monoclinic HfO2, pair made of Mg replacing Hf and N replacing O, charge 0, spin 1/2, on the O site with 3 Hf at a mean 2.08 Å, about C1 symmetry, nucleus: Hf with 6 O at 2.09 to 2.19 Å and 1 N at 2.21 Å, 2.21 Å from the atom with the most spin by DD-PBE0 on HSE06 geometries (remark: the isotropic part lacks core polarization) => ¹⁷⁷Hf isotropic hyperfine parameter a_iso -23.8 MHz, ¹⁷⁷Hf anisotropic hyperfine parameter b (A∥ = a + 2b) -0.87 MHz